| Formula | Symmetry | Case | Method | Remark | Result |
|---|---|---|---|---|---|
| CoAg₃Zn₄ | P4/mmm | - | MACE-MPA-0 (machine-learned potential) | - | shear modulus (VRH average) 30.44 GPa; VRH Young's modulus 82.16 GPa; elastic stiffness constant C11 120.4 GPa; elastic stiffness constant C12 67.59 GPa; elastic stiffness constant C13 84.65 GPa; elastic stiffness constant C33 105.1 GPa |
| Co₃PdPtNi₃ | Fmmm | - | DFT (r2SCAN) | - | average distance from Pd to its 12 nearest neighbors 2.570 Å |
| NiAu₄ | I4/m | - | MACE-MPA-0 (machine-learned potential) | - | bulk modulus B0 142 GPa |
| Pd7GaAs2 | I4/mmm | neutral As vacancy, 30-atom cell | DFT (PBEsol) | - | average DOS within approximately ±0.4 eV of the Fermi level 0.394 states/eV per atom |
| ordered Na₀.₂₅Li₀.₇₅S | C222 | - | vdW-DF3-opt1 | - | electron effective mass 0.73 m_0 |
| TaCo2Ni | I-4m2 | (100) surface, 3.6 Å film | vdW-DF-cx | doubtful | E_vac − EF 4.00 eV |
| YSc₃In₂N₆ | P3m1 | N-site O (O_N) (site 1 of 6), 1 in every 24 substituted | hybrid DFT (HSE06) | doubtful: it includes the strain energy of another functional's geometry | substitution energy -2.79 eV |
| Al₄BN₂As₃ | Cm | - | SevenNet-0 (machine-learned potential) | - | mean atomic volume 15.4 Å³/atom |
| M-YTaO₄ | - | - | DFT (r2SCAN) | - | bulk modulus B0 164 GPa |
| Zr₂Ti₃Ni₂ | C2/m | - | DFT (r2SCAN) | - | minimum nearest-neighbour distance 2.340 Å |
| Zr4Se3Te5 | Pm | sheet, 2 layers | rVV10 | - | calculated energy band gap 0.00 eV |
| WMoCrC3 | P3m1 | neutral Cr vacancy, 24-atom cell | hybrid DFT (HSE06) | doubtful: the average over energy may be far from the value at the Fermi level itself, and can even change the other way | average DOS within approximately ±0.4 eV of the Fermi level 0.198 states/eV per atom |
| Ag₂CdSiSSe₃(010) | Cm | slab thickness = 8.2 Å | r2SCAN+D3(BJ)-ATM | - | ionisation energy 5.98 eV |
| InAl₃BAs₅(11-20) | R3m | slab thickness = 3.9 Å | HISS | - | calculated energy band gap 2.35 eV |
| TiHf2S6 | P-31m | sheet, 2 layers | rev-vdW-DF2 | - | ionisation energy 6.32 eV |
| IrCo | P-6m2 | - | DFT (r2SCAN) | - | lattice parameter along the a axis 2.666 Å; lattice constant c 4.187 Å; mass per unit volume 16.18 g cm⁻³; ⟨dNN⟩ 2.598 Å; minimum nearest-neighbour distance 2.598 Å |